## Be$_{2}$SSe (space group P$\bar{4}$m2), ε$_{biax}$ = +1% in the (100) plane
PBEsol results
frequency of the lowest Γ-point optical mode (negative values denote imaginary frequencies): 179.8 cm^-1
direction-averaged lattice contribution to the thermal conductivity at 300 K: 76.50 W/(m·K)
lattice contribution to the thermal conductivity normal to the c axis at 300 K: 83.39 W/(m·K)
lattice thermal conductivity κ$_{L}$ along c at 300 K: 62.71 W/(m·K)
mean κ$_{lat}$ of the monoisotopic crystal at T = 300 K: 103.1 W/(m·K)